Computed values

According to DFT-PBEsol, hexagonal KAuCl2 in No. 194 has a Hill shear modulus of 1.70 GPa, an E_Hill of 4.84 GPa, a C11 of 12.05 GPa, a C12 of 8.05 GPa and a C13 of 11.17 GPa.